Computed values

| crystal | space group | case | functional | remark | result |
|---|---|---|---|---|---|
| the gas-phase ion-pair formation e⁻ + IrH → Ir⁺ + H⁻ + e⁻ | - | - | CCSD(T)//ωB97X-D3(BJ) | not checked against measurements; includes a large, rough spin-orbit shift; a ground state's spin is unsure | thermodynamic energy threshold E_thr at 0 K 11.01 eV |
| reaction SiHN(CH3)2* → N(CH3)2* + SiH* on Si-terminated IrSi(011) (axes b < a < c) | - | - | harmonic transition-state theory on RPBE//rev-vdW-DF2 | - | 200 °C forward rate constant, log10(k/s⁻¹) 7.8; 300 °C forward rate constant, log10(k/s⁻¹) 8.9; 400 °C forward rate constant, log10(k/s⁻¹) 9.6; log10 of the reverse rate coefficient in s⁻¹ per surface site at 300 °C, for unit coverages of the reacting species 9.7 |
| In on Si's site in free-standing monolayer MoSi2N4 | - | - | r2SCAN+rVV10 | - | favoured charge state q for E_F in the middle of the gap -1 e |
| monoclinic HfO2 | P2_1/c, #14 | interstitial tantalum atom (Ta_i), N↑ − N↓ equivalent to 1 μB at q = +4 and 0 μB at q = +3 | HSE | the spin is unsure; an unsure charge correction; such energies were too low in their lab check | vertical emission energy for radiative electron capture at charge state +4 1.87 eV; vertical defect-to-conduction-band transition energy, initial charge +3 3.43 eV |
| TiCl3(ads) on Si-terminated TiSi2(111), C54 phase | - | - | rev-vdW-DF2 | - | zero-point energy change on adsorption (ΔZPE) 0.02 eV; q_Bader(ads) -0.07 e; ΔΦ upon adsorption (1 adsorbate per 1.36 nm²) 0.47 eV; highest unscaled harmonic adsorbate frequency ω_max 431 cm^-1 |
| SiOCH model surface of methylated a-SiO2 (2.8 Si-CH3/nm², 1.4 OH/nm²) | - | reaction O-H* + Mo(PhEt)2 → O-Mo(PhEt)(PhEt·H)* (Mo(PhEt)2 = bis(ethylbenzene)molybdenum), surface cell area 1.45 nm², p = 10 Pa | transition-state theory on ωB97M-V//r2SCAN+rVV10 | r2SCAN+rVV10 missed its lab check on sticking probabilities; a lower path may exist; one patch of a glass that a learned potential made; the product can fall back, so it assumes a further step that takes 1 s; the saddle may be that of another motion; the slab may have a lower form | log10 of the net rate per site in s⁻¹ at 150 °C, ignoring competing reactions -11.1; log10 of the net rate per site in s⁻¹ at 250 °C, ignoring competing reactions -11.0; log10 of the net rate per site in s⁻¹ at 350 °C, ignoring competing reactions -11.7; log10 of the net rate per site in s⁻¹ at 450 °C, ignoring competing reactions -12.2 |
| gas-phase reaction SnCl2(OH2) → SnCl2 + H2O | - | - | a collision-limit estimate on ωB97M(2)//PBE0-D3(BJ) | not checked against measurements | log10 of the upper limit to the high-pressure-limit rate constant (s⁻¹) at 200 °C 10.0; log10 of the upper limit to the high-pressure-limit rate constant (s⁻¹) at 300 °C 11.2; log10 of the upper limit to the high-pressure-limit rate constant (s⁻¹) at 400 °C 12.0 |
| Mo | Im-3m, #229 | interstitial nitrogen atom at a ⟨100⟩-type edge dislocation, b = ⟨100⟩, line direction ⟨011⟩, slip plane (011), defect spacing of 8.9 Å along the line | GGA-PBEsol | - | N nearest-neighbour distance at the dislocation core 2.07 Å; q_Löwdin(N) at the dislocation core -0.67 e; core-centre distance of the minimum-energy site 3.2 Å; percentage excess in Voronoi volume at its preferred site in the pristine core 14.4 % |
| alpha-Al2O3 | R-3c | Cu migration by the interstitial mechanism, path: the lowest for long-range travel, charge +2 | GGA-PBEsol | the supercell may bias an open shell's anisotropy; not checked against measurements | dE_m/dε for in-plane biaxial strain, (001) plane (ε > 0 in tension) -38 meV/%; min. dE_m/dε over orientations (uniaxial stress ∥ [100], tensile ε > 0) -45 meV/%; (∂E_m/∂ε)_max over orientations, uniaxial stress along [100], tension positive 3 meV/% |
| lanthanum-doped wurtzite Al0.75Sc0.25N (16.7% of cation sites) | - | film orientation (0001), -3% biaxial strain, Al28Sc12La8N48 simulation cell, one quasi-random structure | r2SCAN+rVV10 | - | average Born effective charge of N perpendicular to the c axis -2.98 e; mean Z*_∥(N), parallel to c -3.09 e |
| non-crystalline In–Ga–Zn oxide with [In]:[Ga]:[Zn] = 2:1:1 | - | O atom (bonded to 3 In and 1 Zn; 3.78 Å from the defect) at an O vacancy (charge +2; the missing O was bonded to 4 In; nearest metals In at 2.1 Å, In at 2.2 Å, In at 2.6 Å, In at 2.9 Å and In at 3.5 Å) | r²SCAN | not checked against measurements; a learned potential made the glass; without the cell's charged background, about 0.2 eV higher per unit of positive charge; with the core hole its sign may differ | initial-state contribution to the O 1s binding energy shift from the average over O atoms in the defect-free film -0.14 eV; initial-state ΔBE(O 1s) vs. the same atom without the defect 0.04 eV |
| wurtzite MgO with 5 Be for Mg in 16 formula units | - | fully optimized lattice, most stable atomic arrangement found | LDA | not checked against measurements; the rock-salt cell is probably only metastable; the wurtzite cell's phonons weren't tested | energy relative to the rock-salt phase -53.0 meV per formula unit |